Simulation summary

Crystal & Symmetry & Case & Method & Remark & Result \\
\hline
Ge$_2$PbC$_3$ & P3m1 & - & GGA-PBEsol & - & density of states within about 0.2 eV of the Fermi level 0.171 states/eV per atom \\
ZrSe$_2$ & - & two-dimensional structure, uniaxial strain ε$_{xx}$ = +1.2%, x ∥ shortest lattice vector & PBE0@PBE & - & ionization energy 6.29 eV \\
Ti$_2$PtPdSi$_4$ & Pm & +2% uniaxial strain parallel to [010] & optB88-vdW & - & density of states within about 0.2 eV of the Fermi level 0.432 states/eV per atom \\
CdSiMoO$_6$ & P312 & +2.4% uniaxial strain parallel to [1$\bar{1}$00] & PET-OMat-S+D3(BJ) (machine-learned potential) & - & volume 11.5 Å³ per atom \\
AlBN$_2$ & P$\bar{4}$m2 & strained +3.6% in shear between [100] and [001] & DFT-LDA & - & energy relative to the unstrained cell 7.026 meV/atom; shear stress 7.894 GPa \\
MoCo$_9$ & P$\bar{6}$m2 & lattice fixed to that of MoRh$_9$ & GGA-PBEsol & - & density of states within about 0.2 eV of the Fermi level 1.239 states/eV per atom; spin polarisation near the Fermi level -60.20 %; largest spin moment on one atom 1.864 μB \\
HfMoN$_2$ & P$\bar{3}$m1 & - & DFT-LDA & doubtful: it includes the strain energy of another functional's geometry & formation energy -1.27 eV per atom \\
Si$_5$C$_3$Ge$_2$ & R3m & - & TPSS & - & density of states within about 0.2 eV of the Fermi level 0.208 states/eV per atom \\
CrNbO$_4$ & Cmmm & +2.25% uniaxial strain parallel to [010] & GGA-PBEsol & - & magnetic moment 0.50 μB per atom \\
AgBiO$_2$ & P2$_1$/m & - & GGA-PBE & doubtful: it includes the strain energy of another functional's geometry & formation energy -0.74 eV per atom \\
Sc$_2$AlN$_3$ & C2/c & - & GGA-PBE & - & hole mass (harmonic mean over directions) 0.412 m_e; energy relative to the Immm order 2.760 meV/atom \\
Zn$_3$S$_2$Se & P3m1 & - & r²SCAN & - & formation energy -0.94 eV per atom \\